Relaxed structures from a DFT study of these cases:
- cleavage on the (211) plane of TiN (Fm-3m)
- the (211) surface of TiN (Fm-3m); cut between atomic planes 0.86 Å apart, with Ti and N outermost on both sides

They can include metastable forms, forms that only their symmetry keeps from distorting, and reference structures, such as a clean host or a free molecule. Many lattices were held, and may come from another functional. Learned potentials proposed many of the starting structures, and made any amorphous part.

A slab (18 N and 18 Ti atoms, net moment 0.8 μB), relaxed in r2SCAN with the first 10 atoms held:
36
Lattice="2.9921 0 0 0 7.329 0 0 0 28" pbc="T T F"
Ti 1.496 0 12.296
N 1.496 3.665 12.296
N 0 1.222 13.16
Ti 0 4.886 13.16
Ti 1.496 2.443 14.024
N 1.496 6.108 14.024
Ti 0 0 14.887
N 0 3.665 14.887
N 1.496 1.222 15.751
Ti 1.496 4.886 15.751
Ti 0 2.488 6.406
N 1.496 3.668 7.066
Ti 1.496 0.022 7.237
N 0 1.194 7.972
Ti 0 4.799 7.99
Ti 1.496 2.407 8.848
N 1.496 6.104 8.806
N 0 3.673 9.708
Ti 0 7.319 9.695
N 1.496 1.215 10.587
Ti 1.496 4.911 10.551
N 0 6.109 11.436
Ti 0 2.459 11.463
Ti 0 2.459 16.61
N 0 6.115 16.602
N 1.496 3.63 17.47
Ti 1.496 7.302 17.501
Ti 0 4.84 18.254
N 0 1.201 18.352
N 1.496 6.074 19.198
Ti 1.496 2.385 19.353
N 0 3.637 19.975
Ti 0 0.035 20.33
N 1.496 1.138 20.762
Ti 1.496 4.947 20.823
N 0 5.877 21.556
